DFT results

| crystal | symmetry | functional | real permittivity ε′ at 633 nm | ε″(633 nm) |
|---|---|---|---|---|
| TmZn2 | #74 | r2SCAN | -8.0 | 12 |
| HfNi4Pd | F-43m | r2SCAN | -10 | 23 |
| Hf4MnPd | P4/mmm | r2SCAN | -1.2 | 22 |
| NiGeP3 | Cc | r2SCAN | 10 | 16 |